{"compound": "rock-salt PbS", "system": "Sn substitutional on S (Sn_{S})", "method": "HSE06 hybrid DFT", "shortest Sn–S separation, defect charge +4 [Å]": 2.56, "Sn dopant offset from the lattice site at q = +4 [Å]": 2.13, "shortest Sn–Pb separation, defect charge -2 [Å]": 2.95, "Sn dopant offset from the lattice site at q = -2 [Å]": 0.00}